ωB97M-V//r2SCAN+rVV10 gives the reaction Al(C2H5)2* + F* + Zn(C2H5)2(g) → Al(C2H5)3* + ZnF(C2H5)(g) at a top Al atom (originally bonded to 5 F) on α-AlF₃ (112̄0) surface (1.39 nm² cell) (remark: not checked against measurements; a state may be metastable) a reaction energy of the ligand's uptake of 1.36 eV.
r2SCAN+rVV10 gives the reaction Zr(OiPr)3* + F* + iPrOH(g) → Zr(OiPr)4* + HF(g) at a top Zr atom (originally bonded to 6 F; already out on the surface, 6.4 Å from its lattice site) on fluorinated m-ZrO₂(1̄11) with 18.0 F/nm² (in a rebuilt form of the surface, 1.33 nm² cell) (remark: not checked against measurements; includes a rearrangement of the surface; the surface has many rebuilt forms, and lower ones may exist; the surface is metastable, as it has a lower form) a reaction energy of the ligand's uptake of 0.21 eV.
r2SCAN+rVV10 gives the reaction Ga(NH2)* + F* + NH3(g) → Ga(NH2)2* + HF(g) at a top Ga atom (originally bonded to 5 F) on GaF₃(011̄2) (5-fold-coordinated site) (2.01 nm² cell) (remark: not checked against measurements; a state may be metastable) a reaction energy of the ligand's uptake of 0.20 eV.
r2SCAN+rVV10 gives the reaction Ni(PMe3)* + PMe3(g) → Ni(PMe3)2* at a top Ni atom (originally bonded to 5 F) on NiF₂(110) (1.20 nm² cell) (remark: not checked against measurements) a reaction energy of the ligand's uptake of 0.12 eV.
r2SCAN+rVV10 gives the reaction W(CO)2* + CO(g) → W(CO)3* at the added W atom (originally bonded to 4 W) on W(110) carrying one adatom (1.77 nm² cell) (remark: not checked against measurements; a state may be metastable) a reaction energy of the ligand's uptake of -2.44 eV.
rev-vdW-DF2//r2SCAN+rVV10 gives the reaction Y* + CO(g) → Y(CO)* at a top Y atom (originally bonded to 8 F) on YF₃(010) (1.66 nm² cell) (remark: not checked against measurements) a reaction energy of the ligand's uptake of -0.38 eV.
HSE06-D3(BJ)//r2SCAN+rVV10 predicts that the reaction MnBr* + Cl* + HBr(g) → MnBr2* + HCl(g) at a top Mn atom (originally bonded to 5 Cl) on MnCl₂(101̄4) (1.58 nm² cell) (remark: not checked against measurements) has a reaction energy of the ligand's uptake of -0.16 eV.
ωB97M-V//r2SCAN+rVV10 gives the reaction Zr(tfac)* + F* + Htfac(g) → Zr(tfac)2* + HF(g) (tfac = trifluoroacetylacetonate) at the added Zr atom (originally bonded to 6 F) on β-ZrF₄(100) slab with one ZrF₄ unit added (1.54 nm² cell) (remark: not checked against measurements) a reaction energy of the ligand's uptake of -0.52 eV.
RPBE//r2SCAN+rVV10 predicts that the reaction Ti(CF3COO)3* + CF3COOH(g) → Ti(CF3COO)4* + H* (on O) at a top Ti atom (originally bonded to 5 O) on bare anatase TiO₂(101) (1.55 nm² cell) (remark: not checked against measurements; a state may be metastable; the last uptake includes an O atom's return to its site) has a reaction energy of the ligand's uptake of -1.04 eV.
HSE06-D3(BJ)//r2SCAN+rVV10 gives the reaction Sn(Me2amd)* + F* + H(Me2amd)(g) → Sn(Me2amd)2* + HF(g) (Me2amd = N,N'-dimethylacetamidinate) at a top Sn atom (originally bonded to 6 F) on SnF4(001) (1.65 nm² cell) (remark: not checked against measurements) a reaction energy of the ligand's uptake of -0.22 eV.
rev-vdW-DF2//r2SCAN+rVV10 predicts that the reaction ZrH* + F* + SiH4(g) → ZrH2* + SiH3F(g) at a top Zr atom (originally bonded to 6 F) on beta-ZrF₄ (1̄11) (1.80 nm² cell) (remark: not checked against measurements) has a reaction energy of the ligand's uptake of 0.87 eV.
rev-vdW-DF2//r2SCAN+rVV10 predicts that the reaction Mg* + Cl* + Hdmae(g) → Mg(dmae)* + HCl(g) (dmae = 2-dimethylaminoethoxide) at a top Mg atom (originally bonded to 5 Cl) on MgCl₂(101̄4) (1.56 nm² cell) (remark: not checked against measurements) has a reaction energy of the ligand's uptake of -0.67 eV.